First-principles data

O vacancy holding one H in amorphous In-Sn oxide (In:Sn = 1:1), charge 0, H coordinated by In at 1.84 Å and Sn at 1.91 Å, nearest-neighbour O of H at 2.59 Å
functional: r2SCAN
remark: a learned potential made the glass
Q_B(H): -0.43 e

one H atom captured in an O vacancy in a-GaSnZnO_x (Ga:Sn:Zn = 1:2:4), charge 0, H coordinated by 2 Zn (1.71 Å, 1.72 Å), nearest-neighbour O of H at 2.67 Å
functional: r2SCAN
remark: a learned potential made the glass
Q_B(H): -0.44 e